DFT results

Q: What does r2SCAN0 give for cubic perovskite strontium metasilicate?
A: The optical permittivity ε_opt is 3.44, the lowest Γ-point optical vibrational wavenumber is 264 cm^-1 and the highest zone-centre vibrational frequency including the LO shift is 817 cm^-1.

Q: What does r2SCAN meta-GGA give for tetragonal LuIrSi₃ (213) [I4mm, tetragonal]?
A: The γ_surf is 1.38 J/m2.

Task: estimate the r2SCAN meta-GGA result for cubic BaZn₁₃ [Fm-3c, cubic].
Answer: modulus of rigidity 60 GPa and Young modulus 144 GPa

Q: What does r2SCAN meta-GGA give for cubic ThHO [F-43m, cubic] (remark: the magnetic order is undecided)?
A: The largest site-resolved magnetic moment is 0.10 Bohr magnetons, the saturation magnetisation μ_0M_s is 0.14 T and the magnitude of the spin polarization at the Fermi level is 23 %.

Task: estimate the r2SCAN meta-GGA result for rhombohedral GdFeNiCu [R3m, rhombohedral].
Answer: density 9.00 g cm⁻³, decomposition energy ΔEd (compound minus competing phases) 82 meV atom⁻¹, cohesive energy per atom 4.43 eV per atom and DOS at the Fermi level 0.79 per eV per atom

Q: What does r2SCAN's bands fitted to HSE06's (with spin-orbit coupling) give for scheelite-type PbWO4 [I41/a] (temperature: 900, bands: hse06, carriers: electrons, doping: 19)?
A: The band-gap energy of the bands employed, from HSE06 with spin-orbit coupling (SOC) is 4.15 eV.

Q: What does r2SCAN meta-GGA give for triclinic Hg₂Mo₂O₇ [P-1, triclinic]?
A: The modulus of rigidity is 18 GPa and the Young modulus is 46 GPa.

Q: What does r2SCAN+rVV10 give for the (120) surface of CdGa2GeAs4 [Pmn21]?
A: The γ_surf is 0.69 J/m2.

Task: estimate the r2SCAN meta-GGA result for orthorhombic Nb₂ON₂F [Cmmm, orthorhombic].
Answer: photon-energy span of the optically clear window above the lowest-lying plasmon mode 0.13 eV, energy width of the hyperbolic regime 0.47 eV, C* value in CIELAB colour space 13, lightness L* 46, red–green coordinate a* 0.00 and color coordinate b* -13

Task: estimate the r2SCAN meta-GGA result for the (012) surface of ZrMoN2 [Pnma].
Answer: γ_surf 2.17 J/m2

Task: estimate the HSE06 hybrid DFT result for trigonal W₂Be₂SiC₄ [P3m1, trigonal].
Answer: atomic volume 9.0 Å³ per atom

Task: estimate the r2SCAN's bands fitted to HSE06's (with spin-orbit coupling) result for tetragonal BaSrAuSb [P4/nmm, tetragonal] (temperature: 300, bands: hse06, carriers: holes, doping: 19).
Answer: band-gap energy of the bands employed, from HSE06 with spin-orbit coupling (SOC) 0.90 eV

Task: estimate the r2SCAN+U result for rhombohedral GaVO₃ [R-3, rhombohedral].
Answer: density 5.64 g cm⁻³ and decomposition energy ΔEd (compound minus competing phases) 32 meV atom⁻¹

Q: What does r2SCAN meta-GGA give for AlNbO3 [P-1]?
A: The modulus of rigidity is 77 GPa and the Young modulus is 203 GPa.

Q: What does r2SCAN meta-GGA give for trigonal MgBeMn₂Ga₄Mo₃O₁₆ (0001) [P3m1, trigonal] (remark: may be polar)?
A: The γ_surf is 1.16 J/m2.

Task: estimate the a learned potential, Reuss's bound at 300 K, on a structure that the potential relaxed and DFT didn't result for orthorhombic SrRh₂O₄ [Pnma, orthorhombic].
Answer: KR (300 K, MLIP) 190.3 GPa

Q: What does r2SCAN meta-GGA give for tetragonal V₅ReSi₂ [P-4m2, tetragonal]?
A: The density is 8.02 g cm⁻³, the decomposition energy ΔEd (compound minus competing phases) is -40 meV atom⁻¹, the cohesive energy per atom is 5.62 eV per atom and the DOS at the Fermi level is 0.42 per eV per atom.

Q: What does DFT (PBEsol) give for SrPtAg4 [P-6m2]?
A: The compression modulus is 96 GPa.

Q: What does r2SCAN meta-GGA give for hexagonal LiLuMo₃O₈ [P6₃mc, hexagonal]?
A: The density is 6.60 g cm⁻³, the decomposition energy ΔEd (compound minus competing phases) is -6 meV atom⁻¹ and the cohesive energy per atom is 5.99 eV per atom.

Task: estimate the r2SCAN+rVV10 result for monoclinic Sc₁₅Os₅C₁₉ [Cm, monoclinic].
Answer: modulus of rigidity 123 GPa and Young modulus 307 GPa

Q: What does G0W0 from r2SCAN give for MgS [F-43m] (start: r²SCAN)?
A: The lowest direct r2SCAN+G0W0 bandgap is 5.55 eV and the smallest vertical gap minus band gap by single-shot GW on r2SCAN orbitals is 0.00 eV.

Task: estimate the Boltzmann equation in r2SCAN result for cubic Cs₂Pb₂O₃ [I2₁3, cubic] (temperature: 300).
Answer: average lattice thermal conductivity at room temperature (r2SCAN) 0.83 W m-1 K-1, r2SCAN BTE phonon thermal conductivity κph in the direction of poorest heat conduction at room temperature 0.83 W m-1 K-1, r2SCAN Boltzmann-transport lattice thermal conductivity anisotropy (highest/lowest direction) at room temperature 1.00, mean relative phonon linewidth at room temperature (BTE, r2SCAN) 6.37 % and off-diagonal share of the lattice thermal conductivity at room temperature from r2SCAN Boltzmann transport 21.94 %

Q: What does Boltzmann equation in PET-MAD, on a structure that the potential relaxed and DFT didn't give for zinc-blende gallium arsenide (temperature: 300)?
A: The fractional contribution of the wave-like channel to κph at room temperature from the BTE using a machine-learning potential (MLP) is 0.55 %, the four-phonon scattering fraction for heat-carrying phonons at room temperature (BTE, MLIP) is 12.2 %, the phonon mean free path at which the normalized cumulative κL reaches 0.5 (BTE with an MLFF, T = 300 K) is 142.8 nm, the κph(300 K) along a from Boltzmann transport with a machine-learned force field is 36.43 W m-1 K-1, the lattice thermal conductivity along the b axis at room temperature from the Boltzmann transport equation with a machine-learning potential is 36.43 W m-1 K-1 and the c-axis phonon thermal conductivity κph at room temperature (Boltzmann transport equation, MLFF) is 36.43 W m-1 K-1.
Measurements on it find a thermal conductivity of 0.46 W/(cm K) (high resistivity).

Q: What does r2SCAN meta-GGA give for rhombohedral CaAl₂TiN₄ (10-11) [R-3m, rhombohedral]?
A: The γ_surf is 1.37 J/m2.